First-principles data

* one In atom on unsupported 1H-MoS2 monolayer with three S columns removed around a single ring: r2SCAN+rVV10 (remark: this method missed its lab check) binding energy at the global-minimum site with respect to the free atom, positive if bound 3.44 eV, ETS − E_free atom for penetration through the sheet -1.18 eV, lowest-energy-site energy with respect to bulk indium -0.80 eV, relative energy of the pass-through transition state (zero: In atom in its bulk) 1.47 eV, lowest-energy-site energy with respect to an adatom on the pristine monolayer -2.04 eV, ETS for penetration vs. adatom on the pristine sheet 0.22 eV
* an O vacancy holding one H in amorphous InGaZnO4, charge +1, with H bonded to In at 1.87 Å, Zn at 1.88 Å, Zn at 2.23 Å, and 2.46 Å from the nearest O: DFT-r2SCAN (remark: a learned potential made the glass; this method's wavenumbers just missed their lab check) highest harmonic wavenumber of H 1392 cm^-1, Bader charge on H -0.45 e
* OH adsorbed on W(110), with half a layer of O in threefold hollows (2×1), coverage 0.88 per nm², intact: r2SCAN+rVV10 net QTAIM charge of the adsorbate -0.62 e, adsorbate-induced work function change -0.34 eV, modulus of the adsorbate's Hirshfeld-projected spin magnetic moment 0.00 μ_B
* bare Ru(0001), reaction C6H6N* + NH3 → aniline + NH2* at a full inhibitor layer of aniline (bound by aniline → C6H6N* + ½ H2; 1.9 per nm²), 1.57 nm² cell, gas at 10 Pa: transition-state theory on r2SCAN+rVV10 (remark: this method missed its lab check on layers' densities and losses) activation energy for reaction out of the adsorbed state from the Arrhenius equation at 250 °C 0.20 eV, log10 A (s⁻¹), reaction from the adsorbed state, 250 °C 12.8, common logarithm of the forward reaction rate coefficient (per second, from the adsorbed state) at 250 °C 10.8, base-10 logarithm of the reverse rate coefficient in s⁻¹ at 250 °C 13.0, Ea for desorption of the gaseous product (Arrhenius, 250 °C) 2.82 eV, log10 of the pre-exponential of the product desorption step in s⁻¹ at 250 °C 19.5
* Al(N(CH3)2)F on the Al-terminated RuAl(100) surface: rev-vdW-DF2 intramolecular Al–F bond length of the adsorbed species 1.89 Å
* adsorbate-free monoclinic HfO2(-111), reaction Hf(NEtMe)4 → Hf(NEtMe)3* + NEtMe* (dissociative adsorption), 1.31 nm² cell: r2SCAN+rVV10 (remark: a more strongly bound state lies off this path) change in zero-point energy on adsorption, before reaction 0.02 eV
* cubic zirconium mononitride (Fm-3m), vacancy-mediated Al diffusion, on N's site, paired with a vacancy of N, rich limits set by the pure elements or spontaneous vacancies, ignoring other compounds: DFT-r2SCAN (remark: this method missed its lab check; diffusion in real samples may be far faster) diffusion activation energy at the equilibrium vacancy concentration under Zr-rich conditions 2.32 eV, diffusion activation energy at the equilibrium vacancy concentration under N-rich conditions 4.54 eV
* atomic F adsorbed on bare anatase TiO2(101), coverage 0.86 per nm²: ωB97M-V//r2SCAN+rVV10 (remark: not checked against measurements) adsorbate binding energy Eb (more negative = stronger binding) -1.60 eV, adsorption energy relative to ½ F2 -0.78 eV
* gas-phase reaction InMe3(SMe2) → InMe3 + Me2S: a collision-limit estimate on r2SCAN-D4//PBE0-D3(BJ) (remark: not checked against measurements) log₁₀ of the upper-bound high-pressure-limit rate coefficient in s⁻¹ at 200 °C 11.4, log₁₀ of the upper-bound high-pressure-limit rate coefficient in s⁻¹ at 300 °C 12.5
* Al(CH3)2Cl* → Al(CH3)Cl* + CH3* on Al/Rh-terminated RhAl(110): rev-vdW-DF2 Al–C distance in the transition state, breaking bond 2.68 Å, ν‡ (magnitude of the imaginary frequency, fixed slab) 18 cm^-1, Bader charge on the adsorbate in the transition state (net) 0.21 e, ZPE difference between transition state and initial state -0.02 eV
* gas-phase reaction AsI2 → AsI + I: r2SCAN-D4//PBE0-D3(BJ) bond dissociation enthalpy at 298 K 197.6 kJ mol⁻¹
* gas-phase ion-pair dissociation e⁻ + OsO3F → OsO2F⁺ + O⁻ + e⁻: ωB97M-V//ωB97X-D3(BJ) (remark: not checked against measurements) 0 K thermochemical limit for the reaction 12.38 eV
* amorphous Si3N4 film surface with NH2 and NH site densities of 4.3 and 4.3 nm⁻², respectively, reaction C2H3O2* + H* → AcOH at a full inhibitor layer of acetic acid (bound by AcOH + NH2* → C2H3O2* + NH3; 4.3 per nm²), 1.16 nm² cell: rev-vdW-DF2//r2SCAN+rVV10 (remark: r2SCAN+rVV10 missed its lab check on layers' densities and losses; its edge-sharing tetrahedra may be unusually reactive; one patch of a glass that a learned potential made; the slab has a lower form) reaction energy to the adsorbed products 1.85 eV, overall reaction energy to the desorbed, non-interacting products 3.84 eV, desorption energy of the gaseous by-product 1.99 eV
* gas-phase dissociation SiMe3(OEt) → SiMe2(OEt) + CH3: CCSD(T)//ωB97X-D3(BJ) (remark: not checked against measurements) D_0 3.99 eV
* vacuum-separated Hf0.5Zr0.5O2 (001) slab containing 6 cation layers and constructed from the monoclinic structure (space group P21/c), Hf and Zr in alternate planes, with 1 × (O replaced by 2 F) on each face per 27 Å² cell: r2SCAN+rVV10 (remark: not checked against measurements) avg. F bond length (F CN = 2, higher-E_vac side) 2.13 Å, avg. F Bader charge (bound to 2 cations, higher-E_vac face) -0.75 e, avg. O bond length (O CN = 2, higher-E_vac side) 1.96 Å, avg. O Bader charge (bound to 2 cations, higher-E_vac face) -1.22 e, avg. O bond length (O CN = 3, higher-E_vac side) 2.10 Å, avg. O Bader charge (bound to 3 cations, higher-E_vac face) -1.31 e
* bond scission of adsorbed MoOF that gives MoF* and O* on molybdenum (321): RPBE//rev-vdW-DF2 (remark: this method puts whole depositions too far uphill) reaction energy for separately adsorbed reactants and products -0.25 eV